Computed values

Crystal; Case; Functional; Remark; Result
thermal atomic layer deposition of CoSi on the Co/Si-terminated CoSi(100) surface using Co(iPr-DAD)2 followed by Si3H8; doses: 10 Pa for 2 s then 100 Pa for 10 s, with 5 s purges, iPr-dad: 1,4-diisopropyl-1,4-diazabutadiene; a mean-field microkinetic model on RPBE//rev-vdW-DF2 (worse than guessing on published processes); "this model missed its lab check; growth from the precursor alone may be false; the model has no sink for the precursor's carbon, so any that stays limits growth; no growth of CoSi; that may be false, as this functional puts deposition too far uphill"; "net per-cycle Co growth at 400 °C 0.00 atoms/nm²; net per-cycle Si growth at 400 °C 0.00 atoms/nm²"
thermally driven ALD of CoSi2 on (111)-oriented, Si-terminated CoSi2 with the pulse sequence Co(MeNC(Me)NMe)2 → SiH4; doses: 10 Pa for 2 s then 100 Pa for 10 s, with 5 s purges, Me-amd: N,N'-dimethylacetamidinate; a mean-field microkinetic model on RPBE//rev-vdW-DF2 (worse than guessing on published processes); "this model missed its lab check; growth from the precursor alone may be false; the precursor already loosens a ligand as it lands; the model has no sink for the precursor's carbon, so any that stays limits growth; no growth of CoSi2, with solid C favoured; that may be false, as this functional puts deposition too far uphill; not yet steady"; "net per-cycle Co growth at 100 °C 0.0052 atoms/nm²; net per-cycle Si growth at 100 °C 0.00 atoms/nm²"